Computed values

Cs3Pm2SmTe6 in C2/m / r²SCAN+rVV10 / me* along b 0.41 m_0 / me* along a 0.41 m_0 / effective electron mass along c* 0.63 m_0
GeRhTe in P2_1 / r2SCAN meta-GGA / electron effective mass me* along the c direction 0.48 m_0 / electron effective mass perpendicular to the bc plane 1.1 m_0 / me* along b 3.2 m_0
PdSe2 (palladium diselenide) in P2_1/c / r²SCAN+rVV10 / electron effective mass at 23° from the c axis 0.35 m_0 / me* along b 0.35 m_0 / effective mass of electrons at an angle of 23° to the normal of the (100) plane 0.85 m_0
Ag2PbGeF8 in P2/m / r2SCAN meta-GGA / effective mass of electrons at an angle of 3° to the normal of the (100) plane 0.63 m_0 / electron effective mass at 3° from the c axis 0.88 m_0 / me* along b 1.4 m_0